First-principles data

| compound | case | theory | remark | E_rel (q = -1, from the q = -2 geometry) [eV] | Huang–Rhys factor for lattice relaxation after the charge-state change -2 → -1, evaluated in charge state -1 | effective phonon energy ħΩ in charge state -1, along the -1/-2 configuration coordinate [meV] | E_rel (q = -2, from the q = -1 geometry) [eV] | Huang–Rhys factor for lattice relaxation after the charge-state change -1 → -2, evaluated in charge state -2 | effective phonon energy ħΩ in charge state -2, along the -1/-2 configuration coordinate [meV] |
|---|---|---|---|---|---|---|---|---|---|
| zincite (zinc monoxide) | complex of a silver substitutional on zinc and a missing zinc atom, net spin 0 μB at charge -1 and 1 μB at charge -2 | DD-r2SCAN | a lower electronic state was found; such values missed their lab check | 0.64 | 18 | 28 | 0.70 | 21 | 27 |